Calculated properties

Formula & Space group & Method & Result \\
\hline
Rb$_2$TeSe$_4$ & C2/m, #12 & Boltzmann equation in r2SCAN+rVV10 & coherence fraction κ$_C$/(κ$_P$ + κ$_C$) at 300 K from r2SCAN BTE calculations 11.61 %; max/min LTC anisotropy at 300 K (DFT-r2SCAN + BTE) 2.04; 300 K lattice thermal conductivity (LTC) in the lowest-κ direction from r2SCAN Boltzmann transport calculations 0.69 W/(m K); mean phonon Γ/ω at 300 K (r2SCAN BTE) 3.50 %; lattice thermal conductivity (κ$_{xx}$ + κ$_{yy}$ + κ$_{zz}$)/3 at 300 K (r2SCAN, BTE) 0.98 W/(m K); orientationally averaged lattice contribution to the thermal conductivity for a crystallite size of 50 nm at 300 K (vdW-corrected r2SCAN) 0.800 W/(m K) \\
Ni$_4$Ge$_3$Si & P2$_1$/m, #11 & r2SCAN & hyperbolic bandwidth 0.00 eV; chroma √(a*² + b*²) 6; lightness L* 79; a* (+ red, − green) -1; CIELAB b* 6; minimum ħω_p over polarizations 4.53 eV \\